DFT results

1. K3LiP2O7 (space group C2221): r²SCAN shear modulus μ 25.2 GPa, Young's modulus E 63.4 GPa, Poisson's ratio 0.26, ρ_calc 2.64 g cm⁻³, bulk modulus B 43.8 GPa, universal anisotropic index 0.11